First-principles data

- wolframite-type FeO4V, (001) face, t_film = 9.5 Å: PBEsol+U (remark: not the ground state) electron affinity 5.15 eV
- In9Mg2Sn in P4/mmm, neutral vacant indium site (site 2 of 4), 24-atom simulation cell, with respect to the elemental phases: DFT-r2SCAN defect formation energy 0.36 eV